DFT results

Compound	Space group	System	Method	Remark	Result
V2CAs2	R-3m	2D slab, 2 ML	HSE06+D3(BJ)	-	average DOS within approximately ±0.2 eV of the Fermi level 0.368 states/eV per atom
NbAu4	R-3m	-	BEEF-vdW	-	average DOS within approximately ±0.2 eV of the Fermi level 0.503 states/eV per atom
BaPtZn	P6_3/mmc	-	PBEsol	-	average DOS within approximately ±0.2 eV of the Fermi level 0.463 states/eV per atom
(001) Ba2SnBi2 surface	Immm	10.2 Å slab	r²SCAN+D3(BJ)	-	average DOS within approximately ±0.2 eV of the Fermi level 0.523 states/eV per atom
(001) V4Rh surface	C2/m	7.9 Å slab	PBEsol	-	average DOS within approximately ±0.2 eV of the Fermi level 1.167 states/eV per atom
Pd	R-3m	(0001) surface, 6.8 Å film	WC	-	average DOS within approximately ±0.2 eV of the Fermi level 2.542 states/eV per atom
Mg2InBi	Pmmn	(100) surface, 13.3 Å film	r²SCAN+D4+SOC	doubtful: the cells may differ in a second way, such as a distortion that only some of them made, so their differences needn't come from the stated change	average DOS within approximately ±0.2 eV of the Fermi level 0.408 states/eV per atom
Au2GeBi2	P-1	-	PBEsol+D3(BJ)	-	average DOS within approximately ±0.2 eV of the Fermi level 0.413 states/eV per atom
AuGa	Pnma	-	PBEsol+D3	-	average DOS within approximately ±0.2 eV of the Fermi level 0.237 states/eV per atom
Au3Sn2Ge2	C2/m	-	r²SCAN+SOC	-	average DOS within approximately ±0.2 eV of the Fermi level 0.320 states/eV per atom
V2WSi6	C222	-	r²SCAN+rVV10	-	average DOS within approximately ±0.2 eV of the Fermi level 0.427 states/eV per atom
IrCo2	C2/m	-	PBEsol+SOC	-	average DOS within approximately ±0.2 eV of the Fermi level 1.288 states/eV per atom; maximum site-projected spin moment 1.532 μ_B; largest orbital moment magnitude on any atom 0.077 μ_B